Ir2Se3 (space group R-3c) / DFT (r2SCAN) / elastic constant (C11): 255 GPa / elastic constant (C12): 110 GPa / elastic constant (C13): 112 GPa / elastic constant (C33): 186 GPa / elastic constant (C44): 108 GPa / elastic constant (C14): -14.1 GPa
CaO3Si (space group P21/m) / DFT (r2SCAN) / mean electron effective mass: 0.50 electron masses